DFT (LDA) run on Sc4PAsBi2 (space group P2/m), neutral Bi-on-P antisite defect (Bi_P), 32 atoms/cell finished: density of states within about 0.4 eV of the Fermi level = 0.321 states/eV per atom
DFT-HSE06 run on purple plague (AuAl2) (space group Fm-3m), substitutional Sn impurity at the Au site (Sn_Au), site fraction 1/16 (remark: doubtful) finished: density of states within about 0.4 eV of the Fermi level = 0.257 states/eV per atom